Computed values

β-antimony tetroxide (uniaxial strain ∥ [001]: +1.6%) was studied in GLLB-SC, where its hole effective mass (harmonic mean over directions) equals 2.183 m_0.

Within DFT-PBEsol, PbMgSSe in R3m, No. 160 is found to have a hole effective mass (harmonic mean over directions) of 0.284 m_0, a shear modulus (VRH average) of 33.78 GPa, a Young's modulus (Voigt–Reuss–Hill average) of 85.71 GPa, a C11 of 100.2 GPa and a C12 of 37.64 GPa.